Simulation summary

gas-phase ion-pair formation e⁻ + ZnMe(NHtBu) → ZnMe⁻ + NHtBu⁺ (rearranged) + e⁻ by PBE0-D3(BJ)//ωB97X-D3(BJ) (remark: not checked against measurements) -> thermodynamic threshold (T = 0 K) 7.40 eV
gas-phase electron-impact dissociative ionization SiClI3 + e⁻ → I⁺ + SiClI2 + 2e⁻ by B2GP-PLYP-D3(BJ)//ωB97X-D3(BJ) (remark: not checked against measurements) -> thermodynamic threshold (T = 0 K) 13.15 eV
e + MnO3Cl → O + MnO2Cl+ + 2e (dissociative ionization, gas phase) by PBE0-D3(BJ)//ωB97X-D3(BJ) (remark: not checked against measurements; the double hybrid and the other functionals disagree) -> thermodynamic threshold (T = 0 K) 13.69 eV
Si(NH2)2 + Cl⁻ channel of DEA to gaseous SiCl(NH2)2 by CCSD(T)//ωB97X-D3(BJ) (remark: not checked against measurements) -> thermodynamic threshold (T = 0 K) -0.83 eV
electron-attachment-induced dissociation of gaseous RhI into Rh⁻ and a neutral iodine atom by r2SCAN-D4//ωB97X-D3(BJ) (remark: not checked against measurements; includes a large, rough spin-orbit shift; an atom's spin-orbit lowering may be too small) -> thermodynamic threshold (T = 0 K) 1.67 eV
gas-phase dissociative electron attachment e⁻ + MoCl3(PMe3)2 → MoCl2(PMe3)2 + Cl⁻ by r2SCAN-D4//ωB97X-D3(BJ) (remark: not checked against measurements; a ground state's spin is unsure) -> thermodynamic threshold (T = 0 K) 0.20 eV
gas-phase dissociative ionization e⁻ + AlMe2(nPr) → AlMe(nPr)⁺ + CH3 + 2 e⁻ by CCSD(T)//ωB97X-D3(BJ) (remark: not checked against measurements) -> thermodynamic threshold (T = 0 K) 9.48 eV
gas-phase dissociative electron attachment e⁻ + HfEtCl3 → HfEtCl2⁻ + Cl by B2GP-PLYP-D3(BJ)//ωB97X-D3(BJ) (remark: not checked against measurements) -> thermodynamic threshold (T = 0 K) 4.42 eV
e + CoClBr → Cl + CoBr+ + 2e (dissociative ionization, gas phase) by CCSD(T)//ωB97X-D3(BJ) (remark: not checked against measurements) -> thermodynamic threshold (T = 0 K) 12.81 eV
gas-phase ion-pair formation e⁻ + HF → F⁻ + H⁺ + e⁻ by B2GP-PLYP-D3(BJ)//ωB97X-D3(BJ) (remark: not checked against measurements) -> thermodynamic threshold (T = 0 K) 15.90 eV
the gas-phase dissociative electron attachment e⁻ + Si(OH)2(OMe) → Si(OH)2 + OCH3⁻ by r2SCAN-D4//ωB97X-D3(BJ) (remark: not checked against measurements) -> thermodynamic threshold (T = 0 K) 1.54 eV
electron ionization of gaseous GaF2(NH2) with neutral loss of GaF2 to leave NH2⁺ and 2 free electrons by PBE0-D3(BJ)//ωB97X-D3(BJ) (remark: not checked against measurements) -> thermodynamic threshold (T = 0 K) 14.67 eV